Calculated properties

Compound & Case & Functional & Remark & Work function with the adsorbate [eV] \\
\hline
Mo(110), with half a layer of O in threefold hollows (2×1) & reacted Ta(NMe2)5 (split into C8H24N4Ta (on Mo and O) and C2H6N (on Mo)), coverage 0.89 per nm² & r2SCAN on r2SCAN+rVV10 geometries & other products may be lower & 2.99 \\
Ru(0001), with a quarter layer of O in hcp hollows (2×2) & intact adsorbed PhSH, coverage 0.99 per nm² & r2SCAN on r2SCAN+rVV10 geometries & at best metastable, as a reacted form is lower & 4.40 \\
Ir(111), with a quarter layer of O in fcc hollows (2×2) & reacted F2 (split into 2 × F (on Ir)), coverage 0.98 per nm² & r2SCAN on r2SCAN+rVV10 geometries & other products may be lower & 6.50 \\